First-principles data

formula & space group & case & method & remark & result & observed \\
\hline
SbGa$_3$Se$_4$Te$_2$ & Cm & -0.8% uniaxial strain along [100] & HSE06 & - & theoretical band gap 1.36 eV & - \\
Pb2Nb2O7 & C2/m & - & PBEsol & - & energy of formation -2.19 eV/atom & - \\
IrNi & I4$_1$/amd & - & r2SCAN-L & - & volume 12.6 Å³/atom & - \\
LaCe5IrSe2 & Amm2 & - & MACE-MPA-0 (machine-learned potential) & without LO-TO splitting & top optical phonon 128 cm-1 & - \\
TaTiPt$_{10}$ & Pmmm & on the lattice of TaTiIr10 & PBEsol & - & density of states within about 0.4 eV of the Fermi level 0.711 states/eV per atom & - \\
CaMgSc$_8$Cd$_2$Zn$_4$ & P2/m & - & MACE-MPA-0 (machine-learned potential) & - & shear modulus (Hill average) 20.77 GPa; Young's modulus (Hill average) 55.23 GPa; Poisson's ratio (Hill average) 0.330; longitudinal speed of sound in a polycrystal 4.305 km/s; transverse speed of sound in a polycrystal 2.169 km/s; elastic Debye temperature 260.8 K & - \\
C54 TiGe$_2$ & Fddd & +1% biaxial strain in the (010) plane & PBEsol+DMFT & - & largest lasting moment of a d shell in the paramagnet 0.095 μB; largest instantaneous moment of a d shell 1.638 μB; mass enhancement of the quasiparticles 1.118 & - \\
ordered Hf$_{0.5}$Ti$_{0.5}$Pd$_2$ & Pmma & - & PET-OMat-S (machine-learned potential) & doubtful: it relaxed to a cell whose proportions differ from the given one's by over 8% & volume 16.4 Å³/atom & - \\
NiCo6Ge & P-6m2 & -1.5% biaxial strain in the (0001) plane & PBEsol+SOC & - & density of states within about 0.2 eV of the Fermi level 1.208 states/eV per atom; largest spin moment on one atom 1.439 μB; largest orbital moment on one atom, in size 0.069 μB & - \\
CrO2Cl2 & P21 & at 0.5 GPa & HSE06+D3 & - & lattice constant a 6.403 Å; lattice constant b 4.944 Å; lattice constant c 7.114 Å; density 2.380 g/cm³; mean distance to the nearest neighbour 1.766 Å; shortest distance from O to its first shell of neighbours 1.550 Å & - \\
ZrRh4Ga3 & R-3m & +2% biaxial strain in the (0001) plane, other dimensions held & PBEsol & - & density of states within about 0.2 eV of the Fermi level 0.611 states/eV per atom; energy relative to the unstrained cell 14.71 meV/atom; mean in-plane stress, positive in tension 8.198 GPa & - \\
TaW$_7$ & C2/m & +0.8% uniaxial strain along [100] & EAM (force field) & - & volume 16.1 Å³/atom & - \\
LaAsO4 & I41/a & - & HSE06 & - & energy of formation -2.53 eV/atom & LaAsO4 (P21/c): formation enthalpy = -1556.9 kJ/mol, or -2.6894 eV/atom (298 K) \\
ordered Mg$_{0.4}$Cd$_{0.6}$Se$_{0.6}$Te$_{0.4}$ & R3m & - & WC & doubtful: it includes the strain energy of another functional's geometry & energy of formation -0.66 eV/atom & - \\
Cs$_3$Rb$_2$CuBiSb & R3m & at 2 GPa & BEEF-vdW & - & volume 41.0 Å³/atom & - \\
NbTe & P6$_3$/mmc & - & r²SCAN & - & elastic constant C13 104.5 GPa; elastic constant C33 241.5 GPa; elastic constant C44 125.8 GPa; Poisson's ratio (Hill average) 0.259; longitudinal speed of sound in a polycrystal 5.064 km/s; transverse speed of sound in a polycrystal 2.890 km/s & - \\